Calculated properties

| Crystal | Space group | System | Theory | Remark | Formation energy from the elements [eV per atom] | measured |
|---|---|---|---|---|---|---|
| TiCo3Al2 | Cmmm | - | r²SCAN | - | -0.5 | - |
| Pt2Ni5Ga2 | C2/m | - | WC | doubtful: it includes the strain energy of another functional's geometry | -0.3 | - |
| LaAgSeTe | R-3m | - | LDA | doubtful: it includes the strain energy of another functional's geometry | -1.1 | - |
| ScIrGa2 | Cmcm | - | HSE06 | doubtful: it includes the strain energy of another functional's geometry | -0.8 | - |
| Cs2CdTe2 | Ibam | - | r²SCAN | - | -1.1 | - |
| K3RbAuBr2Cl | Pm | - | PBEsol | - | -1.4 | - |
| Ca3Bi2Sb | P6_3/mcm | - | SCAN+rVV10 | doubtful: it includes the strain energy of another functional's geometry | -0.9 | - |
| MoO2 | Fm-3m | - | PBEsol | - | -1.7 | MoO2 (P21/c): formation enthalpy = -143 kcal/mol (298 K) |
| LiYI4 | P2/m | two-dimensional structure, 1 ML | r2SCAN+D3(BJ) | - | -1.7 | - |
| ZrIr4Sn6 | I-42m | - | LDA | doubtful: it includes the strain energy of another functional's geometry | -0.2 | - |
| Ca2Pb2Te3S | I4/mmm | - | MACE-MPA-0 (machine-learned potential) | - | -1.1 | - |
| Pd3AgZn | C2/m | - | HSE06 | doubtful: it includes the strain energy of another functional's geometry | -0.4 | - |
| Ge2PtSe2Te2 | C2/m | - | rVV10 | - | -0.2 | - |
| Mg3PdIn | C2/m | - | SevenNet-l3i5 (machine-learned potential) | - | -0.3 | - |
| Hf3Cd2HgGa6 | C2/m | - | r²SCAN | - | -0.3 | - |
| MnCoRh2Al4 | I4mm | - | PBEsol | - | -0.7 | - |
| La2AuGe | Fm-3m | - | PET-OMat-S (machine-learned potential) | - | -0.8 | - |
| V2MoO6 | P42/mnm | - | HSE06 | doubtful: it includes the strain energy of another functional's geometry | -2.1 | - |
| LiAl3Cu12 | Im-3m | - | r²SCAN | - | -0.2 | - |
| RbAlSbH | R3m | - | LDA | doubtful: it includes the strain energy of another functional's geometry | -0.4 | - |
| Cd3Al2GaBi3Te3 | Cm | - | r2SCAN+SOC | doubtful: it includes the strain energy of another functional's geometry | -0.3 | - |
| Mg2AgGaSe3S | Cm | - | HSE06 | - | -1.0 | - |
| HfPt4S4Se6 | C2/m | - | optB88-vdW | doubtful: it includes the strain energy of another functional's geometry | -0.7 | - |
| La2AlSi | P2_1/m | - | TM | doubtful: it includes the strain energy of another functional's geometry | -0.6 | - |
| FeCo5Ni6 | Immm | - | PBEsol | - | 0.0 | - |
| ZrNi2Cu | I4/mmm | - | MACE-MPA-0 (machine-learned potential) | - | -0.3 | - |
| Pb2Sn2SeTe2S | Pm | - | LDA | doubtful: it includes the strain energy of another functional's geometry | -0.4 | - |
| RbPdF6 | R-3m | - | PET-MAD-S 1.6 (machine-learned potential) | - | -1.8 | - |
| Ca3Y3P3Te2S | Cm | - | LDA | - | -1.7 | - |
| AgSbS2 | P2/c | - | r²SCAN | - | -0.2 | AgSbS2 (phase not stated): formation enthalpy = -0.267 eV/atom (298 K, EMF) |
| Zr4Zn6AlSn5 | Fmmm | - | r²SCAN | - | -0.3 | - |
| Au5Ga2SnPb | Cm | - | PBEsol | - | -0.2 | - |